DFT results

crystal  system  theory  ⁶⁹Ga quadrupole coupling constant [MHz]  net spin within the atom's Voronoi cell [electrons]
α-GaN  point defect Cd_Ga, charge 0, spin 1/2, about Cs symmetry, nucleus: Ga with 4 N at 1.94 to 1.95 Å, 3.52 Å from the atom with the most spin  DD-PBE0 on HSE06 geometries  -1.48  -0.002